Sr2IrO3 (space group Immm, orthorhombic) / r2SCAN / formation energy -2.21 eV/atom
Ag2Be6GaAlO10 (space group Pm, monoclinic) / r2SCAN / cell volume per atom 8.6 Å^3/atom
Y4Pt4O13 (space group Imm2, orthorhombic), (010) slab / r2SCAN / specific surface energy 1.53 J/m²
Sc3SiS2 (space group Immm, orthorhombic) / r2SCAN / formation energy -1.70 eV/atom
ScVB3 (space group Cmcm) / r2SCAN / cell volume per atom 9.6 Å^3/atom
WSiC2 (space group P63mc, hexagonal) / r2SCAN / formation energy 0.17 eV/atom
NiZn2 (space group Cmmm, orthorhombic) / r2SCAN / calculated density 8.55 g/cm3 / energy relative to the most stable decomposition products 37 meV/atom / cohesion energy 2.72 eV/atom / DOS at E_F 0.40 per eV per atom
BaThN4 (space group C2, monoclinic) / PBEsol / total magnetic moment per atom 0.00 μB per atom
BaAgCrTeO6 (space group R3) / r2SCAN / formation energy -1.68 eV/atom
CsSbTe2Se2 (space group P-1, triclinic) / r2SCAN+rVV10 / cell volume per atom 36.8 Å^3/atom
NaCl-type AgI / optB86b-vdW / total magnetic moment per atom 0.00 μB per atom
ZrCoSb (space group P-62m, hexagonal) / r2SCAN / largest atom-resolved magnetic moment 1.10 μ_B / net magnetization 0.00 T / spin polarization ratio at the Fermi energy (absolute value) 0.00 % / magnetic energy difference ΔE = E_other − E_FM (lowest-energy other order) -20 meV per magnetic atom
ZnAl5 (space group P63/mmc) / r2SCAN / total magnetic moment per atom 0.00 μB per atom
Rb3Cu5Se5 (space group Imm2, orthorhombic) / r2SCAN+rVV10 / calculated density 4.85 g/cm3 / energy relative to the most stable decomposition products 42 meV/atom / cohesion energy 3.46 eV/atom / DOS at E_F 0.50 per eV per atom
InI (space group Fm-3m, cubic) / HSE06 with spin-orbit coupling where it matters, averaged at 300 K / direction-averaged hole mass from HSE06 0.24 m0
LiAuSb (space group P63/mmc, hexagonal) / PBEsol / B_0 70 GPa
ZnAs2Cl2 (space group R-3m) / rev-vdW-DF2 / formation energy -0.73 eV/atom
Cu4CdSn (space group F-43m) / r2SCAN / RMS Fermi velocity v_F,rms 9.09 10⁵ m/s / plasma energy along the a direction 5.47 eV / unscreened plasma frequency along b 5.47 eV / Drude plasma frequency for E ∥ c 5.47 eV
BeAlAsPo (space group R3m) / r2SCAN+rVV10 / calculated density 5.57 g/cm3 / energy relative to the most stable decomposition products 17 meV/atom / cohesion energy 3.63 eV/atom
MgBeS2 (space group Pca21) / DD-r2SCANH / smallest vertical gap relative to the band gap E_g, both from DD-r2SCANH 0.00 eV
Tl4Ge8S3 (space group P-3m1, trigonal) / r2SCAN+rVV10 / B_0 36 GPa
Ba2MgO3 (space group C2/c) / a fit to the RPA's screening (on r2SCAN's bands) / screening wave vector 1.34 Å⁻¹
rock-salt CaTe (space group Fm-3m, cubic) / r2SCANh / ε_∞ 5.64 / frequency of the softest optical mode at the Brillouin-zone center 157 cm^-1 / highest Γ-point phonon frequency including LO–TO splitting 222 cm^-1
Si5P6H2 (space group I-43m) / r2SCAN / total magnetic moment per atom 0.00 μB per atom